Relaxed structures from a DFT study of the aqueous cleavage of the Si-O bond of SiF3-OAl(OH)3⁻ (a cluster model of a silicate of Al) by F⁻; 3 further explicit waters

They can include metastable forms and fragments. Learned potentials proposed many of the starting structures.

The reactants' complex (1 Al, 4 F, 9 H, 7 O and 1 Si atoms, charge -2, singlet), relaxed in B3LYP-D4 in a continuum of water:
22
pbc="F F F"
O -1.442 -0.278 -1.298
Al -0.631 1.228 -0.874
O -1.185 2.66 -1.72
O -0.78 1.536 0.858
O 1.064 0.891 -1.268
Si 2.24 -0.004 -1.755
F 1.833 -1.128 -2.813
F 3.382 0.839 -2.49
F 3.01 -0.779 -0.592
F -0.006 -2.091 2.28
O -0.015 -2.455 -0.323
O 1.265 0.214 2.274
O -2.127 -0.516 2.213
H -2.376 -0.362 -1.063
H -1.134 2.657 -2.686
H -0.9 2.448 1.154
H -1.734 0.254 1.747
H -0.002 -2.329 0.662
H 0.607 0.75 1.78
H -0.539 -1.694 -0.664
H 0.841 -0.684 2.306
H -1.37 -1.155 2.271

The products' complex (1 Al, 4 F, 9 H, 7 O and 1 Si atoms, charge -2, singlet), relaxed in B3LYP-D4 in a continuum of water:
22
pbc="F F F"
O -1.296 -1.704 1.339
Al -1.513 -1.239 -0.359
O -2.953 -2.08 -0.931
O -0.01 -1.678 -1.199
O -1.647 0.513 -0.581
Si 2.12 1.466 -0.973
F 3.511 1.695 -0.039
F 0.713 1.342 -1.95
F 1.446 2.777 -0.252
F 2.992 1.752 -2.333
O 1.94 -0.059 -0.375
O 0.868 -0.293 2.251
O -1.106 1.769 1.81
H -2.058 -1.614 1.928
H -3.291 -1.823 -1.799
H 0.285 -2.596 -1.137
H 1.207 -0.63 -0.746
H 0.097 -0.86 1.991
H -0.926 0.895 -1.111
H 1.355 -0.179 1.408
H -0.373 1.193 2.109
H -1.362 1.355 0.948

An intermediate (1 Al, 4 F, 9 H, 7 O and 1 Si atoms, charge -2, singlet), relaxed in B3LYP-D4 in a continuum of water:
22
pbc="F F F"
O 2.258 -0.743 -0.195
Al 1.072 0.551 0.044
O 1.64 2.15 -0.466
O 0.633 0.534 1.762
O -0.266 0.172 -1.002
Si -1.813 -0.238 -1.134
F -2.546 -0.201 -2.604
F -2.696 -0.709 0.171
F -1.483 -1.914 -1.425
F -2.411 1.363 -0.871
O 0.704 -3.002 -0.128
O -0.716 3.565 -0.722
O -0.12 -2.031 2.425
H 3.036 -0.756 0.378
H 2.324 2.571 0.071
H 0.033 1.229 2.066
H 1.343 -2.245 -0.169
H 0.125 -2.478 1.587
H 0.169 3.137 -0.628
H -1.33 2.807 -0.783
H -0.071 -2.675 -0.628
H 0.115 -1.087 2.25

An intermediate (1 Al, 4 F, 9 H, 7 O and 1 Si atoms, charge -2, singlet), relaxed in B3LYP-D4 in a continuum of water:
22
pbc="F F F"
O -1.785 -0.781 1.787
Al -0.92 -1.153 0.298
O -1.962 -1.789 -0.974
O 0.47 -2.2 0.435
O -0.289 0.478 -0.209
Si 1.394 1.238 -0.504
F 1.162 2.201 0.912
F 1.558 0.268 -1.905
F 0.54 2.408 -1.409
F 2.854 2.036 -0.837
O 2.144 -0.019 0.427
O -0.483 1.338 2.993
O -0.503 -1.045 -3.231
H -2.121 -1.51 2.325
H -2.88 -1.489 -0.996
H 1.265 -1.626 0.472
H 2.277 0.244 1.347
H -0.967 0.565 2.616
H -0.968 1.09 -0.532
H 0.081 1.647 2.256
H -1.086 -1.336 -2.492
H 0.219 -0.564 -2.779

An intermediate (1 Al, 4 F, 9 H, 7 O and 1 Si atoms, charge -2, singlet), relaxed in B3LYP-D4 in a continuum of water:
22
pbc="F F F"
O 0.63 -2.296 0.026
Al -0.703 -1.235 0.587
O -1.401 -1.811 2.099
O -2.012 -1.152 -0.602
O 0.013 0.346 0.674
Si 1.482 1.133 0.418
F 2.262 0.299 1.693
F 0.868 1.917 -0.998
F 1.136 2.472 1.388
F 3.013 1.783 0
O 2.049 -0.334 -0.775
O -2.061 2.065 0.783
O -1.231 0.786 -2.397
H 0.418 -3.039 -0.554
H -0.792 -1.952 2.837
H -2.477 -1.963 -0.846
H 1.59 -1.215 -0.536
H 3.007 -0.481 -0.746
H -1.272 1.456 0.743
H -2.467 1.979 -0.092
H -1.559 0.062 -1.811
H -0.492 1.179 -1.89

A reactant or product on its own (1 Al, 3 F, 3 H, 4 O and 1 Si atoms, charge -1, singlet), relaxed in B3LYP-D4 in a continuum of water:
12
pbc="F F F"
O 0.251 -2.319 -0.936
Al 0.578 -0.609 -0.702
O 2.33 -0.507 -0.77
O -0.281 0.478 -1.791
O -0.008 -0.087 0.903
Si -0.92 0.915 1.673
F -2.454 0.888 1.229
F -0.944 0.64 3.246
F -0.482 2.444 1.53
H -0.675 -2.593 -0.948
H 2.725 0.372 -0.695
H -0.12 0.378 -2.739
